Calculations on an N atom (in a molecule with no bond to the surface; bonded to H and 2 C; accepting an H bond from O) of intact adsorbed HNMe2 on low-cristobalite SiO2 (101) facet terminated by single silanols at 4.9/nm² (coverage 0.61 per nm²) with r²SCAN ΔSCF on r²SCAN+rVV10 geometries (remark: not checked against measurements) yield a core-level N 1s binding-energy shift (relative to N bonded to H and 2 C in gaseous HNMe2) of 0.35 eV, an initial-state part of the N 1s shift (relative to N bonded to H and 2 C in gaseous HNMe2) of 1.35 eV and a final-state (screening) part of the N 1s shift (relative to N bonded to H and 2 C in gaseous HNMe2) of -1.00 eV.

Calculations on an N atom (bonded to 2 C and Si, and to Si of the surface) of intact adsorbed SiH2(NMe2)2 on clean NiSi(010) surface (indexed in Pnma with b as the shortest axis) (coverage 0.89 per nm²) with RPBE ΔSCF on r²SCAN+rVV10 geometries (remark: not checked against measurements; the thin slab distorts; the surface is metastable, as it has a lower form) yield a core-level N 1s binding-energy shift (relative to N bonded to 2 C and Si in gaseous SiH2(NMe2)2, after adding the adsorbate-free surface's work function) of 0.54 eV.

With HSE06 ΔSCF, we obtain for an N atom (bonded to 2 Si at 1.65 to 1.67 Å with an angle of 120°; 0.0 Å from the defect's centre; 0.8 Å into the amorphous Si3N4 from the interface) at an N dangling bond (backed by two Si) (charge -1; 0.8 Å into the amorphous Si3N4 from the interface) in a stack of Si3N4 layer on the (111) surface of silicon (remark: atoms' shifts narrowly missed their lab check; one small model of the interface) a N 1s core-level shift relative to the same atom in the defect-free structure of -2.81 eV.

Calculations on V_N-As_N in hexagonal GaN (charge +1, atom: N with 4 Ga at 1.90 to 2.00 Å, 3.2 Å from the defect) with PBEsol ΔSCF on r²SCAN geometries (remark: such values missed their lab check) yield a ΔBE(N 1s) vs. defect-free bulk of 0.58 eV.